| Compound | Space group | Case | experiment | Theory | Remark | Result |
|---|---|---|---|---|---|---|
| TlInS | Cmcm | -2.4% biaxial strain in the (001) plane, other dimensions held | - | PET-OMAD-S (machine-learned potential) | without LO-TO splitting | top optical phonon 222 cm⁻¹ |
| Li2 Na2 O4 Sn1 | C2/m, No. 12 | - | - | DFT-r2SCAN | - | mean distance from the Na site to its 18 nearest neighbours 3.013 Å |
| fluorite-type platinum dialuminide | Fm-3m, No. 225 | -1.2% strain applied along the [001] axis | unstrained PtAl2 (Fm-3m): band gap = 0 eV (a metal, no gap) | DFT (LDA) | - | calculated band gap 0.00 eV |
| Cl6 Cu2 Ge1 | R-3, No. 148 | - | - | DFT (LDA) | - | energy of formation -0.86 eV per atom |